According to r2SCAN molecular dynamics, one impact of a neutral 25 eV Ar atom on bare W(110) (incident along the normal, aimed at a point 0.1 Å from the highest W atom, on a line that passes 0.10 Å from W at the top and 1.48 Å from W 2.1 Å below the top, slab at 0 K, depths below the host's highest atom, negative above it) (remark: one trajectory, not a mean) has an instantaneous separation r between the projectile and its nearest neighbour at 1.2 fs of 4.27 Å, an instantaneous separation r between the projectile and its nearest neighbour at 7.1 fs of 3.62 Å, an instantaneous separation r between the projectile and its nearest neighbour at 13 fs of 2.97 Å, an instantaneous separation r between the projectile and its nearest neighbour at 19 fs of 2.32 Å, an instantaneous separation r between the projectile and its nearest neighbour at 25.3 fs of 1.70 Å and an instantaneous separation r between the projectile and its nearest neighbour at 29.6 fs of 1.51 Å. At the r2SCAN molecular dynamics level, one impact of a neutral 6.8 eV Xe atom on bare Pt(111) (incident at 45° from the normal, on a line that passes 1.34 Å from Pt at the top and 1.03 Å from Pt at the top, slab at 0 K, depths below the host's highest atom, negative above it) (remark: one trajectory, not a mean) shows an instantaneous separation r between the projectile and its nearest neighbour at 1.3 fs of 4.43 Å, an instantaneous separation r between the projectile and its nearest neighbour at 24 fs of 3.88 Å, an instantaneous separation r between the projectile and its nearest neighbour at 44.4 fs of 3.42 Å, an instantaneous separation r between the projectile and its nearest neighbour at 64.8 fs of 3.04 Å, an instantaneous separation r between the projectile and its nearest neighbour at 85.5 fs of 2.77 Å and an instantaneous separation r between the projectile and its nearest neighbour at 107.4 fs of 2.54 Å. According to r2SCAN molecular dynamics, one impact of a neutral 15 eV Ar atom on (100)-oriented Si slab with a 2×1 reconstruction and every dimer atom singly terminated by Cl (incident along the normal, aimed at a point 0.1 Å from the highest atom, which is Cl, on a line that passes 0.10 Å from Cl 1.9 Å above the top and 0.67 Å from Si at the top, slab at 0 K, depths below the host's highest atom, negative above it) (remark: one trajectory, not a mean) has an instantaneous separation r between the projectile and its nearest neighbour at 103.6 fs of 3.91 Å and an instantaneous separation r between the projectile and its nearest neighbour at 145.6 fs of 4.02 Å.